Calculated properties

wurtzite ZnO [P63mc], Ag on Zn's site next to Sn on Zn's site, charge +2, spin 1/2, about C1 symmetry, nucleus: Zn with 4 O at 1.96 to 1.98 Å, 3.47 Å from the atom with the most spin by r2SCAN on HSE06 geometries (remark: the isotropic part lacks core polarization) -> a_iso(⁶⁷Zn) -7.24 MHz, axial hyperfine parameter b(⁶⁷Zn) (where A∥ = a + 2b) -1.31 MHz